Calculations on VPd6Sb [P4/mmm] with r²SCAN yield a DOS near E$_F$ (about ±0.4 eV) of 0.669 states/eV per atom, a spin polarization near the Fermi level of 44.03 % and a maximum spin magnetic moment on a single atom of 1.904 μB.
Calculations on P substituting for S (site 2 of 3) in MoVS3Se [Pmm2] (1 in 12) with r²SCAN+D3(BJ) yield a DOS near E$_F$ (about ±0.4 eV) of 0.414 states/eV per atom.
Calculations on NbTi5C6 [C2/m] with v2-sregTM yield a DOS near E$_F$ (about ±0.4 eV) of 0.213 states/eV per atom.
With GGA-PBEsol, we obtain for a neutral Pd vacancy (next to 8 Pd and 4 Y) in CaYPd6 [P4/mmm] (32-atom cell) a DOS near E$_F$ (about ±0.4 eV) of 0.712 states/eV per atom.
With vdW-DF-cx, we obtain for Ni2Au3CuSn6 [P-31m] a DOS near E$_F$ (about ±0.4 eV) of 0.404 states/eV per atom.
Calculations on Pd$_3$Se$_4$ [C2/m, monoclinic] with HSE06+D3(BJ) yield a DOS near E$_F$ (about ±0.4 eV) of 0.322 states/eV per atom.
With r²SCAN, we obtain for Zr$_2$C [P$\bar{3}$m1, trigonal] a DOS near E$_F$ (about ±0.4 eV) of 0.737 states/eV per atom.
Calculations on neutral Ti$_\text{i}$ in Ti$_2$Se$_3$ [P2$_1$/m, monoclinic] (30-atom cell) with HSE06 yield a DOS near E$_F$ (about ±0.4 eV) of 0.416 states/eV per atom.
With HSE06, we obtain for Ru$_3$Pt$_3$Ag$_4$Cu$_4$ [P$\bar{1}$, triclinic] a DOS near E$_F$ (about ±0.4 eV) of 0.473 states/eV per atom and a mixing energy relative to Pt$_3$Ag$_2$Cu$_2$ and Ru$_3$Ag$_2$Cu$_2$ in the C2/m structure of 4.582 meV per atom.
Calculations on neutral V$_\text{La}$ in antiperovskite La$_3$InO (40-atom cell) with r²SCAN yield a DOS near E$_F$ (about ±0.4 eV) of 0.632 states/eV per atom.
Calculations on N$_\text{Se}$ (site 1 of 2) in Pt$_3$S$_2$Se$_2$Te$_2$ [P3m1, trigonal] (1 in 8) with rev-vdW-DF2 yield a DOS near E$_F$ (about ±0.4 eV) of 0.324 states/eV per atom.
Calculations on Au$_\text{Rh}$ in TiRhCo$_2$ [P4/mmm, tetragonal] (1 in 8) with HSE06 yield a DOS near E$_F$ (about ±0.4 eV) of 0.469 states/eV per atom.
With HISS, we obtain for C substituting for Si in Sr2AgGeSi2 [Fmmm] (1 in 8) a DOS near E$_F$ (about ±0.4 eV) of 0.127 states/eV per atom.
With GGA-PBEsol, we obtain for VRu8 [I4/mmm] a DOS near E$_F$ (about ±0.4 eV) of 1.143 states/eV per atom.
With GGA-PBEsol, we obtain for neutral C$_\text{i}$ in MgAg$_3$Ga$_3$ [R$\bar{3}$, rhombohedral] (28-atom cell) a DOS near E$_F$ (about ±0.4 eV) of 0.305 states/eV per atom.
Calculations on In substituting for Sn in AgCu4Sn [F-43m] (1 in 4) with LDA yield a DOS near E$_F$ (about ±0.4 eV) of 0.369 states/eV per atom.
Calculations on Zn$_\text{Al}$ (next to 11 Al, 2 Cu, 1 Ir and 1 Ru) in RuIrCu$_2$Al$_8$ [C222, orthorhombic] (1 in 24) with r²SCAN yield a DOS near E$_F$ (about ±0.4 eV) of 0.352 states/eV per atom.
Calculations on PtSbSe [P2$_1$3, cubic] with r²SCAN yield a DOS near E$_F$ (about ±0.4 eV) of 0.404 states/eV per atom.
With GGA-PBEsol, we obtain for neutral O$_\text{i}$ in NbWIrO$_9$ [P3, trigonal] (36-atom cell) a DOS near E$_F$ (about ±0.4 eV) of 0.332 states/eV per atom.
With r²SCAN-L, we obtain for W$_3$RhB$_3$ [Cmcm, orthorhombic] a DOS near E$_F$ (about ±0.4 eV) of 0.409 states/eV per atom.
Calculations on Ga$_\text{In}$ (11-fold site) in Ni$_4$Ag$_3$In$_3$ [P$\bar{3}$m1, trigonal] (1 in 9) with SCAN+rVV10 yield a DOS near E$_F$ (about ±0.4 eV) of 0.552 states/eV per atom.
Calculations on neutral V$_\text{Hf}$ in Heusler HfCo$_2$Ga (32-atom cell) with HSE03 (remark: doubtful) yield a DOS near E$_F$ (about ±0.4 eV) of 0.504 states/eV per atom, a spin polarization near the Fermi level of -21.40 %, a total magnetization of the cell of 20.55 μB and a maximum spin magnetic moment on a single atom of 1.734 μB.
Calculations on MnIrCoSi [Imm2, orthorhombic] with HSE06 yield a DOS near E$_F$ (about ±0.4 eV) of 0.188 states/eV per atom, a spin polarization near the Fermi level of 66.91 % and a maximum spin magnetic moment on a single atom of 3.761 μB.
Calculations on a neutral Al vacancy (next to 8 Al, 2 Mo and 2 Ta) in TaNbMoAl9 [Fmm2] (36-atom cell) with SOGGA yield a DOS near E$_F$ (about ±0.4 eV) of 0.218 states/eV per atom.
Calculations on TiNb$_2$AlC$_3$ [R3m, rhombohedral] with mBEEF yield a DOS near E$_F$ (about ±0.4 eV) of 0.426 states/eV per atom.
With LDA, we obtain for TaNb2MoC2 [P3m1] a DOS near E$_F$ (about ±0.4 eV) of 0.396 states/eV per atom.
Calculations on Cu substituting for Mn in MoMnFeAl [P4mm] (1 in 8) with v2-sregTM yield a DOS near E$_F$ (about ±0.4 eV) of 0.578 states/eV per atom.
With GGA-PBEsol, we obtain for In$_\text{Fe}$ in Ba$_3$UFeSe$_6$ [R$\bar{3}$c, rhombohedral] (1 in 4) (remark: not the ground state) a DOS near E$_F$ (about ±0.4 eV) of 0.794 states/eV per atom, a spin polarization near the Fermi level of 47.07 %, a total magnetization of the cell of 17.48 μB and a maximum spin magnetic moment on a single atom of 2.955 μB.
With HSE06, we obtain for Pd$_5$Se$_2$ [P$\bar{1}$, triclinic] a DOS near E$_F$ (about ±0.4 eV) of 0.414 states/eV per atom.
With r²SCAN+rVV10, we obtain for Ni$_\text{Co}$ (6-fold site) in Co$_2$Al$_5$ [P6$_3$/mmc, hexagonal] (1 in 8) a DOS near E$_F$ (about ±0.4 eV) of 0.254 states/eV per atom.
Calculations on YZrAs [P4/nmm, tetragonal] with r²SCAN yield a DOS near E$_F$ (about ±0.4 eV) of 0.725 states/eV per atom.
Calculations on In5Al2N3As4 [R3m] with optB86b-vdW yield a DOS near E$_F$ (about ±0.4 eV) of 0.083 states/eV per atom.